When C12H12Br2CdN4O6 (space group #43) is calculated with r2SCAN+rVV10, the CBM effective mass is 16.00 m_0.

We ran r2SCAN on CaSiN2 (space group Pbca) and found that its average net Bader charge per Ca atom is 1.49 e, its average net Bader charge per Si atom is 3.16 e and its average net Bader charge per N atom is -2.32 e.

When calcium rhodium oxide (CaRh4O8) (space group #166) is calculated with r2SCAN, the stiffness coefficient c11 is 301 GPa, the stiffness coefficient c12 is 98.9 GPa, the stiffness coefficient c13 is 41.2 GPa, the stiffness coefficient c33 is 79.5 GPa, the stiffness coefficient c44 is 28.8 GPa and the stiffness coefficient c14 is -8.9 GPa.

When Hf4V2C3S3 (space group #15) is calculated with r2SCAN, the average net Bader charge per Hf atom is 1.91 e, the average net Bader charge per V atom is 1.36 e, the average net Bader charge per C atom is -2.12 e and the average net Bader charge per S atom is -1.34 e.

When Ba2BiSbSe5 (space group #36) is calculated with r2SCAN+rVV10, the D(E_F) with spin-orbit interaction is 0.10 per eV per atom.

We ran r2SCAN on ordered LiMgRhIn0.5Ga0.5 (space group #115) and found that its bare plasma frequency ω_pl is 6.64 eV, its v_F,rms is 7.91 ×10⁵ m/s, its resistivity–mean free path product (ρλ) is 9.44 ×10⁻¹⁶ Ω m², its minimum plasma energy ħω_p is 6.53 eV, its ω_p,max is 6.69 eV and its product of resistivity and electron mean free path along the most favourable axis is 9.23 ×10⁻¹⁶ Ω m².

We ran r2SCAN on VAs (space group Cmcm) and found that its average net Bader charge per V atom is 1.17 e and its average net Bader charge per As atom is -1.17 e.

We ran r2SCAN on niobium gallium antimonide (Nb5GaSb2) (space group #140) and found that its ε_2 at 3 eV excluding the intraband (Drude) term is 15 and its ε_2 at 5 eV excluding the intraband (Drude) term is 10.